We ran SCAN on YScInN₃ (C2/m) (remark: doubtful: it includes the strain energy of another functional's geometry) and found that its formation energy is -1.3 eV per atom.
We ran DFT (PBE) on IrCo₂Ni (P3m1) and found that its formation energy is 0.1 eV per atom.
We ran PW91 on ordered Al₀.₃₇₅Ga₀.₆₂₅N (I-4m2) (remark: doubtful: it includes the strain energy of another functional's geometry) and found that its formation energy is -0.8 eV per atom.
We ran r2SCAN+rVV10 on Cd₂P₃I (C2/c) (remark: doubtful: it includes the strain energy of another functional's geometry) and found that its formation energy is -0.4 eV per atom.
We ran PET-OMAD-S (machine-learned potential) on SrAg₄Au (P-6m2) and found that its formation energy is -0.2 eV per atom.
When CoNiAl₂ (Cmcm) is calculated with DFT (PBE), the formation energy is -0.6 eV per atom.
We ran DFT (PBE) on AlCu (P4/mmm) (remark: doubtful: it includes the strain energy of another functional's geometry) and found that its formation energy is -0.1 eV per atom. As measured, AlCu (C2/m) has a formation enthalpy of -9.8 kcal/mol (298 K).
We ran r2SCAN meta-GGA on ordered W₀.₅Mo₀.₅S₁.₇₅Se₀.₂₅ (Pm) (remark: doubtful: it includes the strain energy of another functional's geometry) and found that its formation energy is -0.9 eV per atom.
We ran PBE+D3(BJ) on a nanosheet of Bi₃SbSe₂Te₄ (Cm) (1L) and found that its formation energy is -0.2 eV per atom.
When a nanosheet of ordered Sn₀.₅Ge₀.₅BiSbSe₄ is calculated with r2SCAN meta-GGA (remark: doubtful: it includes the strain energy of another functional's geometry), the formation energy is -0.3 eV per atom.
When a nanosheet of ordered TaSn₂S₅Te₀.₅Se₀.₅ is calculated with DFT (PBEsol), the formation energy is -0.6 eV per atom.
When ordered Mg₀.₂₅Zn₀.₇₅O (Amm2) is calculated with SCAN, the formation energy is -2.0 eV per atom.
When CaSn (Cmcm) is calculated with MACE-MPA-0 (machine-learned potential), the formation energy is -0.7 eV per atom. Experiment gives it a formation enthalpy of -38 kcal/mol (298 K).
We ran DFT-LDA on SnSiGe2 (R3m) (remark: doubtful: it includes the strain energy of another functional's geometry) and found that its formation energy is 0.1 eV per atom.
We ran PET-OMat-S+D3(BJ) (machine-learned potential) on a nanosheet of chromium silicon tritelluride (R-3) (1L) and found that its formation energy is -0.1 eV per atom.
When GeSiN₂O (P2₁) is calculated with DFT-LDA (remark: doubtful: it includes the strain energy of another functional's geometry), the formation energy is -1.4 eV per atom.